[MACE-MPA-0 (machine-learned potential)] nickel monosilicide in Pmmn, (010) slab, d_slab = 6.5 Å (remark: doubtful): E_surf = 1.7 J/m²
[SevenNet-l3i5 (machine-learned potential)] CoNiGeSi in P21 (remark: without LO-TO splitting): ω_max(Γ) = 377 cm^-1
[SCAN] Sc3Al2N5 in Immm, (001) surface, 7.6 Å film: computed min. direct gap = 0.660 eV
[DFT-LDA] vacancy-ordered double perovskite cesium hexaiodostannate(IV), (111) slab, d_slab = 20.9 Å: E_vac − EF = 5.8 eV
[SevenNet-l3i5 (machine-learned potential)] HfWN2 in P-6m2, (11-20) surface, 5.9 Å film: E_surf = 1.5 J/m²
[DFT (PBEsol)] MnP-type palladium monogermanide, (010) slab, d_slab = 7.2 Å: mean density of states in a window of roughly ±0.4 eV centred on EF = 0.435 states/eV per atom
[PW91] SnGe3Si8 in P3m1, neutral Ge vacancy defect (Vac_Ge) (site 2 of 3), supercell size: 36 atoms: largest on-site spin moment = 0.000 Bohr magnetons
[DFT (PBE)] titanium, slab cut parallel to the (10-10) plane, thickness ≈ 13 Å, Ag substituted for the outermost Ti: mean NN distance = 2.842 Å, thickness between the outermost atoms = 10.92 Å, nearest-neighbor distance between a substituted site and the rest of the film = 2.904 Å